Pb2ZrHfO6 [Cm] / vdW-DF2 / formation energy per atom: -2.87 eV per atom